Simulation summary

SevenNet-0 (machine-learned potential) run on body-centered cubic Nb, (0 0 1) facet, 13.2 Å slab finished: surface energy = 2.64 J/m2; vs experiment: Nb (Im-3m): mean surface energy = 2.21 J/m² (at melting point, in vacuum, zero creep)
DFT (LDA) run on Ta2O5 (#12), (0 0 1) facet, 6.9 Å slab finished: surface energy = 0.80 J/m2
DFT (PBE) run on HfMoN2 (#187), (11-20) facet, 7.3 Å slab (remark: doubtful: it includes the strain energy of another functional's geometry) finished: surface energy = 2.18 J/m2
DFT (LDA) run on orthorhombic Cu2GeSe3, (0 1 0) facet, 17.8 Å slab (remark: doubtful: it includes the strain energy of another functional's geometry) finished: surface energy = 0.41 J/m2
SCC-DFTB (tight binding) run on 4H-Ag (P63/mmc), (0001) surface, 11.7 Å film finished: surface energy = 1.08 J/m2; vs experiment: Ag (Fm-3m): mean surface energy = 1.14 J/m² (crystal-vapour)
PET-OMAD-S (machine-learned potential) run on KHg2 (Imma), (110) surface, 4.3 Å film finished: surface energy = 0.31 J/m2
DFT (PBE) run on RuCoSi2 (#123), (1 1 0) facet, 8.2 Å slab finished: surface energy = 1.12 J/m2
optB88-vdW run on PdIn2 (#139), (0 1 0) facet, 7.3 Å slab finished: surface energy = 0.73 J/m2
DFT (PBEsol) run on AgInSn (#156), (11-20) facet, 5.1 Å slab (remark: doubtful: it includes the strain energy of another functional's geometry) finished: surface energy = 0.56 J/m2
DFT (r2SCAN) run on TiAg (#129), (1 0 0) facet, 4.3 Å slab finished: surface energy = 1.84 J/m2
DFT (PBEsol) run on LiBO2 (P21/c), (010) surface, 10.9 Å film finished: surface energy = 0.62 J/m2
DFT (PBE) run on TiNi2Al3 (#164), (10-10) facet, 7.2 Å slab finished: surface energy = 1.32 J/m2